tetragonal Zn₂AuNi₂Ti (space group #99), neutral boron interstitial, 24 atoms/cell / WC / average DOS within approximately ±0.4 eV of the Fermi level: 0.626 states/eV per atom
MoTiS3Te (space group P3m1) / PBE+D3(BJ) (remark: doubtful) / average DOS within approximately ±0.4 eV of the Fermi level: 0.473 states/eV per atom / degree of spin polarisation around EF: 12.69 %
TaMoSe2Te2 (space group P3m1) / r2SCAN+D3(BJ) / average DOS within approximately ±0.4 eV of the Fermi level: 0.391 states/eV per atom
2H-TaS2 (space group P63/mmc), neutral S vacancy, 24-atom cell / PBE+D3(BJ) (remark: doubtful) / average DOS within approximately ±0.4 eV of the Fermi level: 0.490 states/eV per atom
monoclinic ThBaTe₄ (space group #12), iodine substitutional on tellurium (next to 1 Te), site fraction 1/24 / r2SCAN / average DOS within approximately ±0.4 eV of the Fermi level: 0.108 states/eV per atom
MgCu2-type SrAl2 (space group Fd-3m), Ba substituting for Sr, 12.5% Ba / PBEsol / average DOS within approximately ±0.4 eV of the Fermi level: 0.503 states/eV per atom
monoclinic NiPtFe (space group #8) / PBE / average DOS within approximately ±0.4 eV of the Fermi level: 0.980 states/eV per atom / degree of spin polarisation around EF: -50.67 % / largest atomic spin magnetic moment: 2.933 μ_B
hexagonal MoNbN₂ (space group #187) / PBEsol / average DOS within approximately ±0.4 eV of the Fermi level: 0.413 states/eV per atom
D019 Ti3Ga (space group P63/mmc) / r2SCAN / average DOS within approximately ±0.4 eV of the Fermi level: 0.869 states/eV per atom
CsCl-type IrAl, neutral boron interstitial, 32 atoms/cell / PBE (remark: doubtful) / average DOS within approximately ±0.4 eV of the Fermi level: 0.333 states/eV per atom
GaInSb2 (space group P3m1) / LDA / average DOS within approximately ±0.4 eV of the Fermi level: 0.063 states/eV per atom
beta-brass (CuZn) (space group Pm-3m) / PBE / average DOS within approximately ±0.4 eV of the Fermi level: 0.251 states/eV per atom / direction-averaged ωp: 9.607 eV / orientationally averaged ρλ figure of merit: 7.233 10⁻¹⁶ Ω m²
tetragonal Zr₂HfN₃ (space group #139), oxygen substitutional on nitrogen (next to 1 Hf and 5 Zr), site fraction 1/15 / PBE / average DOS within approximately ±0.4 eV of the Fermi level: 0.333 states/eV per atom
monoclinic Al₄V₇TiC₄ (space group #6), niobium substitutional on vanadium (site 7 of 7), dopant: Nb, 7.14% / optB88-vdW / average DOS within approximately ±0.4 eV of the Fermi level: 0.531 states/eV per atom
Al₂NiO₄ spinel, copper substitutional on nickel, site fraction 1/4 / r2SCAN (remark: doubtful: the cells may differ in a second way, such as a distortion that only some of them made, so their differences needn't come from the stated change) / average DOS within approximately ±0.4 eV of the Fermi level: 0.189 states/eV per atom / degree of spin polarisation around EF: -99.63 %
tetragonal La₂Sb (space group #139) / LDA / average DOS within approximately ±0.4 eV of the Fermi level: 1.137 states/eV per atom